* uncovered (110) face of tungsten, F atom (bonded to 2 W of the surface) of reacted NF3 (split into N (on W) and 3 × F (on W)), coverage = 0.88/nm2: r2SCAN+rVV10 (remark: other products may be lower) shortest F–W bond length to the surface 2.10 Å, d_max(F–W_surf) 2.15 Å, z coordinate relative to the highest non-hydrogen atom of the slab without adsorbate 1.7 Å